Relaxed structures from a DFT study of Sc on Al's site near the interface of amorphous Al2O3 on amorphous InGaZnO4

They can include metastable forms and reference structures, such as a clean host or a free molecule. Learned potentials proposed many of the starting structures, and made any amorphous part.

A periodic cell (Al51Ga20In20O158ScZn20), relaxed in r2SCAN:
270
Lattice="11 0 0 0 11 0 0 0 25.6374" pbc="T T T"
O 7.607 9.528 0.135
Ga 8.325 3.699 0.315
O 0.252 9.896 0.275
In 2.536 3.916 0.492
O 5.601 7.073 0.598
Zn 6.842 0.197 0.65
Zn 3.527 0.538 0.684
In 9.36 9.058 1.05
Ga 5.631 5.263 1.146
O 8.951 5.281 1.115
In 10.936 6.107 1.124
In 3.557 7.502 1.072
O 1.414 7.661 1.099
O 5.848 3.275 1.266
O 3.767 5.353 1.338
O 3.065 2.193 1.647
O 9.078 2.611 1.635
O 3.328 9.832 1.624
Zn 10.98 2.854 1.687
O 0.394 0.934 1.769
Zn 1.461 9.599 1.857
O 0.902 4.461 2.171
O 5.8 0.275 2.345
O 9.657 7.504 2.514
O 8.801 10.521 2.535
Ga 5.809 2.092 2.615
O 6.375 5.567 2.902
Zn 8.444 5.779 2.965
Ga 10.368 0.256 3.125
O 4.305 7.698 3.078
Ga 2.837 2.01 3.451
Zn 8.861 2.843 3.535
O 0.415 9.687 3.512
In 4.269 9.875 3.507
O 1.073 6.706 3.703
O 7.17 2.051 3.851
O 4.59 2.661 3.912
Zn 4.994 4.675 4.03
Ga 1.337 4.864 3.965
Ga 10.732 7.942 3.968
O 2.899 0.353 4.188
In 7.396 10.895 4.172
O 1.607 2.997 4.345
O 9.342 4.529 4.273
Zn 2.893 7.104 4.276
In 6.035 7.318 4.313
O 10.107 1.433 4.517
O 6.027 9.379 4.47
O 3.203 5.17 4.575
O 7.93 6.884 5.026
O 2.973 8.817 5.139
Zn 1.601 10.157 5.056
Ga 5.699 2.396 5.539
O 8.766 10.059 5.547
O 6.178 4.198 5.558
Zn 0.113 2.943 5.666
O 10.648 8.096 5.766
O 0.841 4.9 5.895
O 6.566 0.865 5.964
In 8.283 4.976 5.988
O 5.047 6.806 6.131
In 2.775 4.047 6.401
In 9.777 0.54 6.546
O 4.119 2.323 6.601
In 8.675 8.224 6.628
Zn 0.29 6.525 6.749
O 0.831 10.732 6.746
O 9.702 2.636 7.037
In 3.88 8.283 6.956
Zn 2.727 0.915 7.108
O 1.476 2.518 7.181
O 4.135 10.384 7.332
Zn 5.645 5.384 7.39
O 9.411 6.285 7.41
O 1.739 7.675 7.621
In 6.348 10.808 7.699
O 7.422 4.437 7.818
O 7.024 8.794 7.812
Ga 0.805 9.284 7.922
O 3.986 4.508 8.04
O 8.42 0.414 8.191
In 8.069 2.558 8.535
Ga 4.388 2.709 8.565
O 10.104 9.035 8.628
O 6.057 1.882 8.651
In 0.231 3.054 8.807
O 3.313 1.163 9.119
Zn 8.533 5.519 9.051
O 4.189 8.313 9.064
Ga 3.861 10.206 9.245
O 5.924 6.105 9.275
O 1.941 9.756 9.367
O 10.93 1.104 9.507
Zn 2.247 7.589 9.589
O 9.431 3.812 9.662
In 6.303 8.138 9.673
O 5.686 10.388 9.83
O 1.679 3.915 10.005
Zn 1.631 0.526 10.101
In 9.337 10.956 10.059
O 8.311 7.073 10.243
Ga 9.977 7.915 10.157
Ga 4.688 5.28 10.341
O 4.525 3.416 10.39
O 0.478 6.931 10.385
Zn 6.083 1.282 10.558
O 8.036 1.539 10.608
O 3.198 6.4 10.767
Ga 2.862 3.025 11.194
O 9.736 9.374 11.331
In 1.192 5.338 11.605
O 2.162 1.415 11.678
In 9.179 2.87 11.741
O 3.416 9.36 11.788
O 5.435 5.92 12.017
Zn 7.525 6.298 11.984
Ga 4.238 7.503 11.966
O 5.924 8.467 11.966
O 5.207 1.217 12.239
O 10.96 3.675 12.263
O 8.119 4.556 12.407
Zn 5.035 10.316 12.373
O 2.822 4.244 12.546
O 10.106 1.05 12.736
Ga 0.926 1.281 13.016
Ga 9.806 8.964 13.147
O 8.327 7.747 13.252
Ga 2.313 9.13 13.285
Zn 4.346 4.898 13.436
O 0.562 8.306 13.402
O 3.266 7.369 13.494
O 0.554 5.646 13.632
Ga 5.931 2.038 13.675
O 7.789 2.191 13.757
Ga 6.713 8.44 13.786
O 1.573 10.775 13.857
O 5.87 3.84 14.008
O 6.283 10.201 14.046
Al 0.068 4.016 14.054
Al 7.742 4.069 14.06
O 0.976 2.516 14.329
Al 0.664 7.02 14.64
O 9.499 9.944 14.655
In 9.314 1.069 14.778
O 9.44 3.82 14.836
O 7.466 5.587 15.051
O 3.176 9.272 15.061
O 5.748 7.617 15.227
O 4.136 5.723 15.335
Al 3.662 7.54 15.32
O 5.318 1.455 15.363
O 10.246 7.273 15.639
Al 2.006 10.481 15.587
Al 6.197 10.939 15.649
O 1.996 6.808 15.721
O 3.089 3.437 15.818
Al 5.825 5.725 15.836
Al 8.68 6.516 16.003
Al 1.436 2.553 16.059
O 0.683 4.292 16.063
Al 2.473 5.091 16.085
O 7.82 0.352 16.22
Al 9.861 9.004 16.164
O 2.284 1.034 16.273
O 8.189 8.239 16.346
O 0.545 9.689 16.297
Al 4.609 2.777 16.394
O 10.549 1.89 16.474
Al 9.829 3.598 16.646
O 5.748 4.119 16.762
O 5.577 9.764 16.784
Al 6.532 8.226 16.95
O 8.081 2.852 17.233
O 8.945 5.184 17.178
O 3.979 7.693 17.305
O 6.62 6.396 17.404
Al 7.283 4.376 17.595
O 2.781 10.208 17.66
Al 7.884 1.196 17.768
O 4.319 1.951 17.921
O 2.545 5.238 17.858
Al 4.238 9.346 17.85
O 1.562 2.597 18.032
Al 1.065 9.607 17.987
Al 2.664 1.083 18.111
Al 2.789 6.898 18.4
O 10.157 9.116 18.364
O 10.341 3.539 18.462
O 1.392 7.981 18.5
Al 10.889 1.794 18.552
Al 1.168 4.32 18.616
O 6.508 0.591 18.702
O 9.329 0.824 18.704
O 6.785 8.526 18.727
O 0.878 0.196 18.765
O 0.142 5.782 18.837
Al 9.475 5.09 19.137
Al 7.194 6.829 19.179
Al 10.713 7.477 19.153
O 7.492 4.774 19.312
O 8.957 6.877 19.298
Al 5.121 1.526 19.474
O 4.616 9.582 19.549
Al 9.482 10.297 19.563
Al 6.373 9.957 19.807
O 3.327 0.969 19.908
O 3.358 6.731 20.035
O 0.41 1.878 20.363
O 6.03 2.835 20.425
O 1.828 4.202 20.36
O 6.041 6.394 20.496
O 8.013 10.225 20.475
Al 0.967 0.177 20.634
Al 6.296 4.617 20.779
O 2.091 9.75 20.791
Al 3.751 10.474 20.833
O 9.839 4.76 20.852
O 0.153 7.559 20.884
O 5.589 0.399 20.989
O 10.457 10.304 21.003
Al 2.936 5.417 21.053
Al 1.192 2.948 21.446
Al 0.043 5.909 21.627
Al 1.749 8.11 21.649
O 6.316 8.861 21.585
Al 6.718 1.718 21.707
O 4.406 4.584 21.703
Al 5.224 7.476 21.68
O 1.772 6.219 22.13
O 3.635 8.295 22.095
Al 7.727 9.725 22.134
O 8.372 2.321 22.195
O 7.357 4.712 22.266
O 0.97 0.476 22.449
Al 9.134 4.07 22.355
O 2.624 2.507 22.52
O 0.124 3.634 22.631
Al 10.652 10.213 22.814
O 3.728 10.89 22.794
Al 4.139 3.326 22.903
O 7.227 0.243 23.037
O 9.972 5.927 23.025
O 9.124 9.038 22.981
O 5.534 2.172 23.055
O 0.842 8.855 23.228
Al 2.356 0.932 23.303
O 5.533 6.774 23.288
Al 5.439 0.311 23.62
Al 3.719 9.161 23.598
Al 6.808 5.637 23.657
Al 9.425 7.406 23.735
Al 8.608 1.569 23.829
O 10.015 0.493 24.166
O 5.298 9.605 24.172
O 9.269 3.536 24.276
Al 0.053 3.854 24.349
O 7.871 6.887 24.284
O 4.089 3.513 24.654
O 2.834 8.394 24.847
O 2.108 0.491 24.944
Sc 6.441 8.139 24.884
O 6.616 4.513 25.048
Al 1.029 8.436 25.025
Al 5.727 2.758 25.131
O 7.472 1.951 25.185
O 0.991 5.088 25.163
O 10.34 7.652 25.222
O 5.149 0.981 25.275
O 0.593 2.534 25.385
Al 0.399 0.712 25.534

A periodic cell (Al51Ga20In20O158ScZn20), relaxed in HSE06:
270
Lattice="11 0 0 0 11 0 0 0 25.6374" pbc="T T T"
O 7.674 9.591 0.189
O 0.292 9.916 0.224
Ga 8.296 3.752 0.287
In 2.539 3.903 0.466
Zn 6.913 0.282 0.632
Zn 3.557 0.53 0.652
O 5.663 7.091 0.835
O 8.943 5.325 1.082
In 10.929 6.13 1.144
In 3.529 7.445 1.097
O 1.378 7.706 1.135
In 9.438 9.105 1.055
O 5.831 3.234 1.202
Ga 5.623 5.226 1.162
O 3.763 5.327 1.327
O 3.051 2.189 1.63
O 9.049 2.679 1.611
Zn 10.954 2.887 1.616
O 3.352 9.796 1.562
O 0.371 0.964 1.719
Zn 1.479 9.639 1.826
O 0.868 4.472 2.193
O 5.811 0.289 2.304
O 9.659 7.531 2.508
O 8.834 10.544 2.542
Ga 5.804 2.098 2.589
O 6.356 5.502 2.937
Zn 8.426 5.78 2.948
Ga 10.394 0.288 3.108
O 4.24 7.681 3.103
Ga 2.836 2.006 3.429
In 4.268 9.858 3.449
Zn 8.839 2.842 3.524
O 0.43 9.713 3.493
O 1.06 6.701 3.729
O 7.157 2.034 3.837
O 4.589 2.642 3.898
Ga 10.745 7.968 3.945
Ga 1.335 4.855 3.971
O 2.898 0.325 4.106
Zn 4.971 4.647 4.061
In 7.385 10.886 4.134
O 9.286 4.531 4.274
Zn 2.861 7.104 4.324
In 5.994 7.301 4.276
O 1.635 2.99 4.361
O 6.034 9.357 4.361
O 10.121 1.45 4.505
O 3.189 5.165 4.604
O 7.88 6.886 5.007
Zn 1.618 10.169 5.046
O 2.975 8.826 5.162
Ga 5.681 2.366 5.529
O 8.734 10.067 5.534
O 6.155 4.165 5.582
Zn 0.115 2.943 5.676
O 10.614 8.107 5.739
O 6.534 0.827 5.935
O 0.832 4.89 5.894
In 8.23 4.996 5.965
O 5.052 6.823 6.128
In 2.763 4.022 6.397
In 9.769 0.527 6.511
O 4.113 2.304 6.602
In 8.638 8.216 6.566
Zn 0.266 6.535 6.714
O 0.822 10.728 6.738
In 3.88 8.287 6.953
Zn 2.727 0.921 7.138
O 9.721 2.586 7.052
O 1.475 2.519 7.198
O 4.15 10.382 7.322
Zn 5.625 5.377 7.392
O 9.381 6.307 7.371
O 1.722 7.681 7.62
In 6.367 10.806 7.685
O 7.436 4.431 7.805
O 7.046 8.8 7.811
Ga 0.816 9.296 7.928
O 3.976 4.485 8.018
O 8.428 0.414 8.167
In 8.085 2.554 8.521
Ga 4.406 2.708 8.565
O 6.078 1.884 8.652
O 10.131 9.06 8.666
In 0.237 3.016 8.822
Zn 8.562 5.512 9.02
O 4.196 8.315 9.047
O 3.331 1.159 9.131
Ga 3.883 10.209 9.213
O 5.91 6.103 9.28
O 1.971 9.76 9.359
O 10.96 1.094 9.568
O 9.44 3.792 9.646
Zn 2.245 7.583 9.582
In 6.298 8.127 9.648
O 5.7 10.375 9.803
O 1.663 3.896 10.021
In 9.362 10.922 10
Zn 1.662 0.505 10.148
O 8.323 7.057 10.232
Ga 9.982 7.908 10.161
O 4.516 3.428 10.38
Ga 4.692 5.287 10.367
O 0.479 6.923 10.409
Zn 6.135 1.24 10.553
O 8.086 1.503 10.598
O 3.211 6.419 10.772
Ga 2.864 3.02 11.19
O 9.738 9.372 11.325
In 1.195 5.326 11.61
O 2.178 1.416 11.719
In 9.193 2.847 11.737
O 3.392 9.361 11.849
O 5.439 5.928 12.028
Zn 7.54 6.27 11.974
Ga 4.226 7.513 11.982
O 5.899 8.475 11.959
O 5.257 1.213 12.239
O 10.941 3.701 12.262
O 8.116 4.519 12.403
Zn 5.006 10.325 12.405
O 2.84 4.255 12.52
O 10.133 1.091 12.796
Ga 0.953 1.273 13.067
Ga 9.798 8.935 13.122
O 8.306 7.748 13.226
Ga 2.295 9.115 13.335
Zn 4.357 4.893 13.435
O 0.551 8.281 13.432
O 3.269 7.36 13.518
Ga 5.946 2.036 13.688
O 0.61 5.615 13.659
O 7.796 2.186 13.784
Ga 6.694 8.434 13.763
O 1.546 10.753 13.918
O 5.878 3.837 14.027
Al 0.062 4.002 14.042
Al 7.76 4.057 14.065
O 6.258 10.184 14.071
O 1.014 2.545 14.341
O 9.498 9.935 14.613
Al 0.663 6.987 14.66
In 9.314 1.064 14.789
O 9.455 3.824 14.846
O 7.481 5.577 15.045
O 3.13 9.238 15.109
O 5.755 7.607 15.222
O 4.14 5.705 15.347
Al 3.659 7.513 15.327
O 5.327 1.45 15.369
O 10.217 7.24 15.618
Al 1.966 10.444 15.654
Al 6.195 10.933 15.666
O 3.089 3.413 15.832
Al 5.841 5.693 15.822
O 1.991 6.783 15.756
Al 1.424 2.536 16.084
O 0.687 4.275 16.131
Al 2.47 5.058 16.089
Al 8.653 6.496 16.052
Al 9.848 8.975 16.077
O 7.832 0.324 16.215
O 2.257 1.008 16.305
Al 4.615 2.77 16.399
O 8.201 8.246 16.37
O 0.49 9.664 16.369
O 10.542 1.878 16.46
Al 9.843 3.583 16.659
O 5.761 4.107 16.772
O 5.549 9.755 16.793
Al 6.521 8.218 16.927
O 8.091 2.819 17.238
O 8.945 5.151 17.196
O 3.979 7.675 17.289
O 6.664 6.392 17.363
Al 7.297 4.333 17.61
O 2.745 10.174 17.69
Al 7.91 1.164 17.763
Al 4.205 9.32 17.839
O 4.311 1.945 17.912
O 2.546 5.22 17.858
Al 2.651 1.066 18.13
O 1.553 2.582 18.057
Al 1.005 9.587 18.076
Al 2.751 6.885 18.324
O 10.335 3.519 18.489
O 10.198 9.095 18.534
O 6.497 0.55 18.635
Al 10.898 1.792 18.618
Al 1.16 4.314 18.602
O 1.393 7.956 18.565
O 9.335 0.815 18.737
O 6.734 8.499 18.711
O 0.874 0.204 18.822
O 0.132 5.757 18.877
Al 7.216 6.792 19.139
Al 9.471 5.058 19.187
O 7.473 4.755 19.32
O 8.954 6.842 19.314
Al 10.707 7.444 19.259
Al 5.129 1.526 19.45
O 4.557 9.367 19.627
Al 9.491 10.303 19.632
Al 6.387 9.982 19.781
O 3.355 0.908 19.86
O 3.495 6.741 19.926
O 1.892 4.255 20.324
O 0.453 1.915 20.424
O 5.979 2.83 20.437
O 5.976 6.406 20.362
O 8.003 10.178 20.484
Al 0.963 0.199 20.705
Al 4.862 7.785 20.727
Al 6.183 4.639 20.77
O 2.071 9.771 20.841
O 5.589 0.376 20.862
O 9.783 4.713 20.912
Al 3.752 10.504 20.919
Al 2.972 5.483 21.037
O 0.12 7.477 20.984
O 10.442 10.36 21.07
Al 1.304 3.003 21.44
O 6.204 8.81 21.453
O 4.404 4.628 21.691
Al 6.62 1.685 21.778
Al 0.099 5.761 21.758
Al 1.662 8.174 21.754
O 3.608 8.225 21.986
O 1.842 6.278 22.123
Al 7.604 9.644 22.116
O 8.278 2.355 22.22
O 7.207 4.831 22.278
Al 8.911 4.193 22.37
O 0.979 0.475 22.515
O 2.684 2.473 22.474
O 0.437 3.949 22.607
O 3.841 0.005 22.693
Al 4.142 3.354 22.896
Al 10.604 10.242 22.862
O 7.025 0.146 22.983
O 9.057 9.064 22.973
O 5.587 2.345 23.099
O 9.9 5.907 23.071
Al 2.441 0.876 23.281
O 0.761 8.851 23.262
Al 4.122 8.037 23.628
Al 5.333 0 23.676
Al 6.629 5.716 23.697
Al 9.381 7.437 23.714
Al 8.684 1.711 23.842
O 5.226 6.707 23.756
O 9.993 0.535 24.165
O 9.307 3.548 24.182
O 7.762 6.978 24.155
O 5.213 9.329 24.215
Al 0.087 3.952 24.299
O 4.061 3.515 24.652
O 2.812 8.008 24.768
O 2.14 0.557 24.942
Al 5.723 2.71 25.02
Al 1.044 8.389 25.011
O 6.643 4.542 25.064
Sc 6.518 8.155 25.139
O 5.185 0.9 25.217
O 7.502 1.982 25.158
O 0.989 5.13 25.216
O 10.303 7.664 25.218
O 0.568 2.586 25.324
Al 0.434 0.75 25.486

A periodic cell (Al51Ga20In20O158ScZn20, charge -1, net moment 1 μB), relaxed in HSE06:
270
Lattice="11 0 0 0 11 0 0 0 25.6374" pbc="T T T"
O 7.678 9.596 0.169
O 0.301 9.918 0.198
Ga 8.292 3.758 0.282
In 2.532 3.905 0.46
Zn 6.936 0.291 0.642
Zn 3.567 0.536 0.661
O 5.66 7.088 0.823
In 9.442 9.112 1.046
O 8.936 5.332 1.072
In 3.524 7.448 1.098
O 1.374 7.711 1.127
O 5.821 3.234 1.186
Ga 5.617 5.224 1.159
In 10.925 6.133 1.153
O 3.758 5.331 1.309
O 3.047 2.197 1.625
O 9.049 2.682 1.594
Zn 10.954 2.886 1.611
O 3.35 9.794 1.551
O 0.369 0.962 1.701
Zn 1.476 9.647 1.818
O 0.873 4.471 2.179
O 5.803 0.299 2.287
O 9.655 7.538 2.496
O 8.823 10.563 2.505
Ga 5.796 2.106 2.582
O 6.349 5.494 2.923
Zn 8.419 5.793 2.948
Ga 10.384 0.291 3.094
O 4.229 7.678 3.096
Ga 2.826 2.014 3.425
Zn 8.84 2.847 3.514
O 0.421 9.719 3.479
In 4.253 9.857 3.45
O 1.052 6.704 3.706
O 7.155 2.043 3.818
O 4.58 2.648 3.891
Ga 10.739 7.972 3.939
Ga 1.326 4.859 3.966
O 2.883 0.329 4.088
Zn 4.965 4.654 4.061
In 7.373 10.895 4.115
O 1.618 2.996 4.349
O 9.3 4.537 4.255
Zn 2.85 7.108 4.326
In 5.988 7.301 4.27
O 6.03 9.357 4.337
O 10.116 1.461 4.48
O 3.18 5.171 4.599
O 7.883 6.88 4.976
Zn 1.606 10.178 5.043
O 2.968 8.835 5.152
Ga 5.663 2.374 5.526
O 8.732 10.069 5.495
O 6.151 4.167 5.573
Zn 0.107 2.961 5.672
O 10.615 8.117 5.733
O 6.501 0.823 5.909
O 0.828 4.908 5.888
In 8.241 4.99 5.954
O 5.046 6.831 6.124
In 2.755 4.052 6.411
In 9.762 0.535 6.479
In 8.623 8.221 6.537
O 4.096 2.323 6.602
Zn 0.261 6.548 6.723
O 0.822 10.745 6.74
O 9.707 2.604 7.031
In 3.873 8.297 6.952
Zn 2.705 0.936 7.139
O 1.465 2.541 7.198
O 4.134 10.398 7.328
Zn 5.63 5.391 7.384
O 9.374 6.318 7.363
O 1.72 7.694 7.625
In 6.349 10.817 7.673
O 7.424 4.443 7.796
O 7.036 8.815 7.795
Ga 0.813 9.31 7.929
O 3.981 4.504 8.031
O 8.415 0.426 8.134
In 8.075 2.56 8.493
O 6.067 1.884 8.639
Ga 4.399 2.717 8.559
O 10.131 9.073 8.683
In 0.231 3.032 8.822
Zn 8.55 5.525 9.007
O 3.31 1.185 9.143
O 4.189 8.328 9.053
Ga 3.868 10.228 9.216
O 5.92 6.118 9.279
O 1.961 9.78 9.372
O 10.93 1.134 9.63
O 9.419 3.796 9.634
Zn 2.255 7.607 9.585
In 6.303 8.146 9.639
O 5.674 10.39 9.825
O 1.687 3.899 10.009
In 9.345 10.897 9.957
Zn 1.637 0.521 10.165
O 8.334 7.054 10.246
Ga 9.991 7.91 10.172
O 4.537 3.429 10.383
Ga 4.701 5.291 10.353
O 0.5 6.941 10.426
Zn 6.124 1.255 10.548
O 8.074 1.483 10.595
O 3.218 6.422 10.776
Ga 2.879 3.012 11.176
O 9.759 9.376 11.341
In 1.247 5.345 11.591
O 2.183 1.423 11.744
In 9.19 2.84 11.682
O 3.388 9.359 11.867
O 5.447 5.928 12.026
Zn 7.544 6.254 11.963
Ga 4.231 7.516 11.989
O 5.897 8.48 11.984
O 10.937 3.727 12.177
O 5.265 1.218 12.254
O 8.134 4.504 12.418
Zn 5.025 10.326 12.378
O 2.853 4.247 12.514
O 10.151 1.158 12.848
Ga 0.976 1.301 13.108
Ga 9.801 8.912 13.123
O 8.309 7.728 13.24
Ga 2.294 9.118 13.346
Zn 4.368 4.891 13.425
O 3.276 7.35 13.528
O 0.562 8.267 13.453
Ga 5.952 2.035 13.704
O 0.64 5.584 13.684
O 7.797 2.19 13.845
Ga 6.698 8.431 13.767
Al 0.009 3.99 13.918
O 1.539 10.762 13.941
O 5.881 3.838 14.034
Al 7.77 4.05 14.077
O 6.276 10.184 14.08
O 1.022 2.627 14.359
O 9.503 9.917 14.613
Al 0.677 6.968 14.671
In 9.314 1.044 14.805
O 9.492 3.874 14.855
O 7.481 5.565 15.058
O 3.122 9.231 15.119
O 5.759 7.602 15.231
Al 3.667 7.509 15.331
O 5.33 1.442 15.385
O 4.149 5.698 15.355
O 10.228 7.223 15.624
Al 1.962 10.438 15.672
Al 6.205 10.927 15.673
Al 5.845 5.683 15.832
O 2.001 6.769 15.773
O 3.089 3.407 15.855
Al 1.411 2.541 16.114
Al 2.507 5.058 16.122
Al 8.664 6.478 16.053
Al 9.85 8.959 16.074
O 7.842 0.297 16.233
O 2.247 1.009 16.311
O 10.541 1.878 16.436
Al 4.615 2.757 16.413
O 0.722 4.271 16.391
O 8.208 8.225 16.378
O 0.484 9.657 16.384
Al 9.853 3.577 16.676
O 5.759 4.095 16.783
O 5.553 9.752 16.798
Al 6.523 8.208 16.93
O 8.087 2.803 17.227
O 8.937 5.138 17.207
O 3.988 7.68 17.292
O 6.655 6.384 17.374
Al 7.297 4.315 17.616
O 2.741 10.17 17.691
Al 7.917 1.153 17.772
Al 4.209 9.324 17.842
O 4.308 1.928 17.922
O 2.615 5.226 17.886
Al 2.647 1.054 18.144
O 1.548 2.541 18.101
Al 0.999 9.576 18.09
Al 2.768 6.893 18.335
O 10.3 3.487 18.517
Al 1.135 4.326 18.472
O 10.197 9.078 18.547
O 6.501 0.542 18.64
O 1.397 7.946 18.568
O 9.34 0.805 18.748
Al 10.902 1.789 18.68
O 6.742 8.494 18.713
O 0.866 0.184 18.848
O 0.111 5.753 18.834
Al 7.215 6.784 19.141
Al 9.469 5.043 19.195
O 7.467 4.738 19.325
O 8.948 6.828 19.332
Al 10.704 7.426 19.257
Al 5.127 1.509 19.458
O 4.563 9.36 19.627
Al 9.498 10.291 19.641
Al 6.392 9.973 19.784
O 3.356 0.885 19.869
O 3.499 6.758 19.939
O 1.859 4.275 20.289
O 5.977 2.816 20.434
O 5.975 6.397 20.361
O 0.445 1.892 20.465
O 8.007 10.173 20.488
Al 0.966 0.178 20.728
Al 4.868 7.778 20.736
Al 6.175 4.627 20.764
O 2.071 9.75 20.839
O 5.592 0.363 20.865
O 9.788 4.702 20.918
Al 3.753 10.48 20.931
Al 2.963 5.471 21.01
O 0.131 7.449 20.977
O 10.442 10.344 21.083
Al 1.313 3.023 21.414
O 6.213 8.8 21.452
O 4.396 4.615 21.665
Al 6.618 1.675 21.781
Al 0.116 5.741 21.763
Al 1.667 8.156 21.754
O 3.619 8.245 21.989
O 1.863 6.274 22.125
Al 7.606 9.639 22.121
O 8.276 2.346 22.213
O 7.202 4.825 22.269
O 2.686 2.465 22.448
Al 8.902 4.186 22.365
O 0.993 0.436 22.534
O 0.467 3.96 22.604
O 3.846 0.003 22.698
Al 4.137 3.352 22.884
Al 10.605 10.226 22.875
O 7.02 0.138 22.983
O 9.058 9.057 22.976
O 5.589 2.354 23.091
O 9.91 5.9 23.072
Al 2.449 0.881 23.283
O 0.754 8.823 23.256
Al 4.123 8.027 23.63
Al 6.627 5.711 23.689
O 5.22 6.693 23.738
Al 9.386 7.428 23.713
Al 5.334 10.986 23.685
Al 8.69 1.715 23.84
O 7.76 6.973 24.138
O 9.992 0.534 24.158
O 9.309 3.547 24.163
O 5.216 9.315 24.216
Al 0.087 3.964 24.291
O 4.052 3.512 24.638
O 2.811 8 24.762
O 2.153 0.578 24.945
Al 5.719 2.708 25.011
Al 1.044 8.378 25.009
O 7.503 1.983 25.148
O 6.643 4.537 25.05
Sc 6.527 8.151 25.139
O 5.186 0.9 25.209
O 0.984 5.142 25.211
O 10.298 7.662 25.216
O 0.563 2.592 25.309
Al 0.441 0.755 25.477
